Simulation summary

CoNiSi₄ [#123] | GGA-PBEsol | average volume per atom 12.6 Å^3/atom
SiGe₅N₈ [#6], +1.6% biaxial strain in the (001) plane | HSE06@PBE | theoretical E_g 3.77 eV
ZrSi [Cmmm] | r²SCAN | heat of formation -0.56 eV/atom [experimental value: ZrSi (phase not stated): formation enthalpy = -155 kJ/mol (298 K)]
Pb₂SeSO₆ [#6], +2% biaxial strain in the (010) plane | GGA-PBE | theoretical E_g 2.94 eV
CuInAsCl [R3m] | HSE | theoretical E_g 0.00 eV
NbGe₂Sb [#156] | DFT-LDA (remark: doubtful: it includes the strain energy of another functional's geometry) | heat of formation 0.27 eV/atom
Sr₄Nb₂O₉ [#164], on the lattice of Ba4Nb2O9 | GGA-PBE (remark: doubtful) | hole effective mass m_h* harmonically averaged over directions 2.032 m₀
A15 Cr₃Si, at 8 GPa | GGA-PBE | lattice parameter along the a axis 4.473 Å | volumetric mass density 6.832 g/cm³ | mean nearest-neighbour distance 2.302 Å | shortest bond length from Si to its first coordination sphere 2.500 Å | distance from Si to its farthest first-shell neighbor 2.500 Å | relative volume change -3.008 % [experimental value: Cr3Si (A15, Pm-3n) at ambient pressure: a = 4.564 Å (X-ray diffraction), density = 6.52 g/cm³ (pycnometric)]
Cd₂Mg₂ZnTe₅ [#160] | GGA-PBEsol | average volume per atom 32.6 Å^3/atom
WRe₃B₈ [#44] | GGA-PBEsol | average volume per atom 9.1 Å^3/atom
MoZrCrN₃ [#156], on the lattice of HfZrCrN3 | HSE | net magnetic moment μ 0.00 μ_B/atom
GeSi₃O₈ [#5], +1% biaxial strain in the (001) plane | GLLB-SC | electron effective mass 0.73 m₀
NbWReS₆, sheet | GGA-PBE | E_vac − E_VBM 5.73 eV
Ga₃O₄ [#227], +1.6% uniaxial strain along [001] | MACE-MPA-0 (machine-learned potential) | E(ε) − E(0) 0.911 meV atom⁻¹ | axial stress under uniaxial loading (tensile positive) 1.603 GPa
In₂Ga₂Al₃P₇ [#119] | GGA-PBE | heat of formation -0.44 eV/atom
CaZnO2 [P3m1] | DFT-LDA | average volume per atom 13.9 Å^3/atom